trigonal C4GeSn (P-3m1, No. 164) by r2SCAN → ΔH_f 0.7 eV/atom
rhombohedral AgC2KN2 (R-3m, No. 166) by PET-MAD-S 1.6 (machine-learned potential) → ΔH_f -0.1 eV/atom; vs experiment: AgC2KN2 (P-31c): formation enthalpy -16.3 kJ/mol (298.15 K)
hexagonal PdS2V (P-6m2, No. 187) by r2SCAN → ΔH_f -0.8 eV/atom
tetragonal InRu2Y3 (P4/mmm, No. 123) by PBEsol → ΔH_f -0.4 eV/atom
Ta5Pd (P4/mmm) by PET-OMAD-S (machine-learned potential) → ΔH_f -0.1 eV/atom
cubic MnTl12 (Im-3, No. 204) by SevenNet-l3i5 (machine-learned potential) → ΔH_f 0.1 eV/atom
orthorhombic Pt3Se (Cmcm, No. 63) by PBEsol → ΔH_f 0.1 eV/atom
orthorhombic GePd2Si (Pmc2_1, No. 26) by revTPSS (remark: doubtful: it includes the strain energy of another functional's geometry) → ΔH_f -0.5 eV/atom
Sc4O3 (I4/mmm) by revTPSS (remark: doubtful: it includes the strain energy of another functional's geometry) → ΔH_f -2.6 eV/atom
orthorhombic Mg4Se5Sn4Te3 (Cmm2, No. 35) by r2SCAN+rVV10 → ΔH_f -0.7 eV/atom
tetragonal Fe5Ga2Sn (I4/mmm, No. 139) by MACE-MPA-0 (machine-learned potential) (remark: doubtful: it relaxed to a cell whose proportions differ from the given one's by over 8%) → ΔH_f 0.0 eV/atom
Lu4AlSiNO8 (P21/c) by MACE-MPA-0 (machine-learned potential) → ΔH_f -3.4 eV/atom
cubic Ce3GeN (Pm-3m, No. 221) by HSE06 (remark: doubtful: it includes the strain energy of another functional's geometry) → ΔH_f -1.3 eV/atom
tetragonal As3Ca7O2 (I4/mmm, No. 139) by MACE-MPA-0 (machine-learned potential) → ΔH_f -1.8 eV/atom
Ti2V3Rh (R-3m) by r2SCAN → ΔH_f -0.3 eV/atom
trigonal Al5InPSb5 (P3m1, No. 156) by PET-OMat-S (machine-learned potential) → ΔH_f -0.2 eV/atom
monoclinic Ba3S6Ta (C2/m, No. 12) by TM (remark: doubtful: it includes the strain energy of another functional's geometry) → ΔH_f -1.6 eV/atom
monoclinic Cu2S3Ti (Cc, No. 9) by PBEsol → ΔH_f -0.8 eV/atom
tetragonal Al3CrSc2Ti2 (I-4m2, No. 119) by PBEsol → ΔH_f -0.3 eV/atom
Ga2Al3B3As8 (P-6m2) by r2SCAN+D3(BJ) → ΔH_f 0.4 eV/atom
orthorhombic CuSnZr (Pnma, No. 62) by TM → ΔH_f -0.5 eV/atom
Sc4Pd2AgIn (R-3m) by PBEsol → ΔH_f -0.6 eV/atom
hexagonal Co4NiRu (P-6m2, No. 187) by PBEsol → ΔH_f 0.1 eV/atom
monoclinic CdHg3P8Pb2Si2 (C2, No. 5) by r2SCAN → ΔH_f 0.0 eV/atom
Rb2NaTa3Se9 (P-3m1) by PBEsol → ΔH_f -0.7 eV/atom
KTiSe2 (C2/c) by PET-OMat-S (machine-learned potential) → ΔH_f -1.2 eV/atom
monoclinic SeSnTeTl2 (P2_1/m, No. 11) by PET-OMat-S (machine-learned potential) → ΔH_f -0.4 eV/atom
trigonal Hf5SSe4Te5 (P3m1, No. 156) by rev-vdW-DF2 → ΔH_f -1.1 eV/atom
orthorhombic IrTe3Y4 (Cmmm, No. 65), ordered Imma structure by r2SCAN → ΔH_f -1.4 eV/atom
cubic PdPt4U (F-43m, No. 216) by vdW-DF-cx → ΔH_f -0.5 eV/atom
rhombohedral Hg6MgSe5Te2 (R3m, No. 160) by BLYP+D3(BJ) (remark: doubtful: it includes the strain energy of another functional's geometry) → ΔH_f -0.3 eV/atom
MnSeO5 (C2/c) by OFR2 (remark: doubtful: it includes the strain energy of another functional's geometry) → ΔH_f -1.0 eV/atom